First-principles data

Q: What does HSE06 ΔSCF on r2SCAN geometries give for an In atom (neighbours O at 2.09, 2.10, 2.11, 2.11 and 2.18 Å; nearest metal In at 3.05 Å; 2.42 Å from the defect) at an O vacancy (charge +2; the missing O was bonded to 2 In, 1 Ga and 1 Zn; nearest metals Ga at 2.2 Å, Zn at 2.4 Å, In at 2.4 Å, In at 3.0 Å and Zn at 3.4 Å) in amorphous form of InGaZnO4 (remark: not checked against measurements; a learned potential made the glass; without the cell's charged background, about 0.2 eV higher per unit of positive charge)?
A: The core-level In 3d binding-energy shift (relative to its element's mean in the defect-free film) is 0.13 eV.